Q: What does r2SCAN meta-GGA give for an H atom (neighbours Ga at 1.68 Å (which has 4 O), In at 2.05 Å (5 O); nearest O at 2.49 and 2.50 Å) at an O vacancy holding two H (charge +1; as two H on metals; the missing O was bonded to 2 In, 1 Ga and 1 Zn; nearest metals Ga at 2.1 Å, In at 2.2 Å, Zn at 2.3 Å, In at 2.5 Å and Zn at 3.2 Å) in amorphous InGaZnO4 (remark: a learned potential made the glass; the structure isn't a minimum in HSE06; this form is never the stable one in HSE06)?
A: The s-channel spin population in the atom's projector augmented-wave sphere is 0.001 electrons.